InGaPSb (space group P3m1), (11-20) surface, 4.2 Å film by DFT-PBEsol → ionization potential 5.3 eV
Zn2CdS3 (space group P31m, #157), (10-10) facet, 17.5 Å film by r²SCAN+D3(BJ)-ATM → ionization potential 6.2 eV
alpha-cristobalite BeF2, (001) facet, 9.9 Å film by HSE12 → ionization potential 11.5 eV
AlGaAsSb (space group Pmm2, #25), (010) facet, 10.5 Å film by DFT-r2SCAN → ionization potential 4.9 eV
ZnHg3Te4 (space group I-42m, #121), (100) facet, 9.6 Å film by DFT-PBEsol → ionization potential 5.2 eV
Ag2GeTe3 (space group Cmc21, #36), (010) facet, 3.8 Å film by PBEsol+D3(BJ) → ionization potential 5.0 eV
VMg2I6 (space group C2/m, #12), 2D sheet, 2 layers by EV93 → ionization potential 4.5 eV
SnPbO3 (space group R-3, #148), (11-20) facet, 5.5 Å film by DFT-PBEsol → ionization potential 6.3 eV
ZnCu2Sr2O2S2 (space group I4/mmm, #139), (100) facet, 7.9 Å film by vdW-DF-cx → ionization potential 4.0 eV
CrBr2 (space group P42/mnm, #136), (001) facet, 7.5 Å film by vdW-DF-cx → ionization potential 5.3 eV
EuI2 (space group P21/c, #14), (001) facet, 7.7 Å film by DFT-PBEsol → ionization potential 3.7 eV
ZnSe (space group Pmmn, #59), (010) facet, 6.1 Å film by DFT-HSE06 → ionization potential 6.4 eV [lab value: ZnSe (F-43m): ionisation energy 6.7 eV (approximate)]
perovskite CrYO3, (001) facet, 7.8 Å film by DFT-r2SCAN (remark: not the ground state) → ionization potential 4.6 eV
SrOs2O6 (space group P-31m), (10-11) surface, 10.2 Å film by HISS+SOC → ionization potential 5.0 eV
Pb2MgS3 (space group Immm, #71), (010) facet, 11.5 Å film by DFT-HSE06 → ionization potential 4.6 eV
Al3PAs2 (space group C2, #5), (100) facet, 5.9 Å film by HISS → ionization potential 6.0 eV